Calculated properties

Crystal & Symmetry & Case & lab value & Theory & Remark & Surface formation energy [J m-2] \\
\hline
AlCu3 (010) & P2_1/m & 8.1 Å slab & - & PBEsol & - & 1.7 \\
B19 TiPt & Pmma & (100) surface, 11.6 Å film & - & PBEsol & doubtful: it includes the strain energy of another functional's geometry & 2.1 \\
delta-WN & P-6m2 & (11-20) surface, 5.7 Å film & - & SevenNet-0 (machine-learned potential) & - & 1.1 \\
Co2Ge2La (101) & I4/mmm & 3.8 Å slab & - & r²SCAN & doubtful: it includes the strain energy of another functional's geometry & 1.4 \\
AsGaInP (11-20) & P3m1 & 8.3 Å slab & - & r2SCAN+D4 & doubtful: it includes the strain energy of another functional's geometry & 0.7 \\
Al3CuHf2 (010) & Cm & 4.3 Å slab & - & MACE-MPA-0 (machine-learned potential) & - & 1.5 \\
GeN2OSi (010) & Cm & 7.5 Å slab & - & PBE+D3 & doubtful: it includes the strain energy of another functional's geometry & 2.0 \\
Cd4As2S & P3m1 & (11-20) surface, 6.7 Å film & - & r²SCAN & doubtful: it includes the strain energy of another functional's geometry & 0.3 \\
alpha-quartz O2Si (0001) & P3_121 & 16.4 Å slab & O2Si (quartz, P3121): mean surface energy 0.78 J/m² (powder) & PBE & doubtful: it includes the strain energy of another functional's geometry & 2.3 \\
Li2Mg (100) & Cmcm & 7.3 Å slab & - & PBE & - & 0.6 \\
GaIn3Te4 (100) & I-42m & 4.1 Å slab & - & r²SCAN & doubtful: it includes the strain energy of another functional's geometry & 0.2 \\
AlN & F-43m & (110) surface, 4.7 Å film & - & PET-OMAD-S+D3(BJ) (machine-learned potential) & - & 2.9 \\
B2NP (11-20) & R3m & 5.8 Å slab & - & PBEsol & - & 0.2 \\
GeN2Zn (010) & P2_1/c & 12.7 Å slab & - & RPBE & doubtful: it includes the strain energy of another functional's geometry & 1.2 \\
CuNd2O4 (100) & I4/mmm & 5.8 Å slab & - & SevenNet-l3i5 (machine-learned potential) & - & 1.1 \\
WMo & Cmmm & (100) surface, 6.3 Å film & - & rev-vdW-DF2 & doubtful: it includes the strain energy of another functional's geometry & 3.9 \\